Simulation summary

Formula & Functional & Energy referenced to the starting point [eV] \\
\hline
Si: silicon with 3 O and 1 H added, in charge state +1, structure 3db565 & DFT (r2SCAN) & -0.42 \\